gas-phase activation of PH3 by Ir(acac)(CO) to give the oxidative-addition product IrH(acac)(PH2)(CO), acac: acetylacetonate by ωB97X-D3(BJ) → Hirshfeld charge of the iridium atom in the product 0.14 e
gas-phase CH3CH2I activation by Ir(CH2CHCH2)(CO)2 through oxidative addition to yield Ir(CH2CHCH2)(C2H5)I(CO)2 by ωB97X-D3(BJ) (remark: the path may end in a higher isomer of the product) → Hirshfeld charge of the iridium atom in the product 0.18 e